Formula, Symmetry, System, Theory, Remark, Result
YCu2As2, P-3m1, "(11-20) surface, 8.1 Å film", N12, -, average DOS within approximately ±0.2 eV of the Fermi level 0.487 states/eV per atom
HfNb2P, Cmcm, -, TM, -, average DOS within approximately ±0.2 eV of the Fermi level 0.433 states/eV per atom
intermetallic Au2Ag3, "Fdd2, orthorhombic", "(010) surface, 10.5 Å thin film", HSEsol, doubtful: a label or description may not fit the structure that was computed, average DOS within approximately ±0.2 eV of the Fermi level 0.242 states/eV per atom
Pt2AuSn4, R-3m, "(10-11) surface, 11.3 Å film", r²SCAN+rVV10+SOC, -, average DOS within approximately ±0.2 eV of the Fermi level 0.311 states/eV per atom
Sc6C2Bi3, I4/mmm, "(101) surface, 8.7 Å film", LDA, -, average DOS within approximately ±0.2 eV of the Fermi level 0.601 states/eV per atom
ScPd2In7, I4/mmm, "(100) surface, 9.0 Å film", PBEsol, doubtful, average DOS within approximately ±0.2 eV of the Fermi level 0.611 states/eV per atom
iron cobalt germanide FeCo4Ge, -, "(100)-oriented film, slab thickness of about 15 Å, surface indexed in the ordered cell", SOGGA, -, average DOS within approximately ±0.2 eV of the Fermi level 1.145 states/eV per atom; spin polarization near the Fermi level -57.93 %; maximum atom-resolved spin moment 2.409 μ_B
magnesium scandium sulfide MgScS2, "R-3m, rhombohedral", "(11-20) surface, 7.2 Å thin film", r²SCAN+rVV10, -, average DOS within approximately ±0.2 eV of the Fermi level 0.714 states/eV per atom